DFT results

formula, symmetry, system, theory, result
intermetallic MgYScAl(110) surface, "F4̄3m, #216", 10.0 Å film, vdW-DF3-opt2, theoretical bandgap energy 0.00 eV
intermetallic Pt₇Pd, "Fm3̄m, #225", "Au-for-Pt substitution (next to 12 Pt), 1 in 28", DFT (r2SCAN), electronic DOS in a window of about ±0.4 eV centered on the Fermi energy 1.479 states/eV per atom
ferroelectric lithium tantalate, -, "Co-for-Li substitution, 1 in 8", DFT (PBEsol), net magnetic moment of the simulation cell (spin only) 2 Bohr magnetons; maximum spin magnetic moment on a single atom 1.940 Bohr magnetons
ScRu2Bi, -, "(110) film, about 9 Å thick, with Os for the outermost Ru", optPBE-vdW, electronic DOS in a window of about ±0.2 eV centered on the Fermi energy 0.824 states/eV per atom